Calculated properties

Ca8Gd15AuO32 (C2/m, #12)
functional: DFT-r2SCAN
ΔHf: -3.33 eV per atom

Ga2SiO5 (Pnnm, #58)
functional: DFT-r2SCAN
ΔHf: -2.42 eV per atom

Mn4Fe10Hg3 (P-4m2, #115)
functional: DFT-r2SCAN
ΔHf: 0.06 eV per atom

MgZnGa2Al2Te2Se6 (P3m1, #156)
functional: r2SCAN+rVV10
ΔHf: -0.80 eV per atom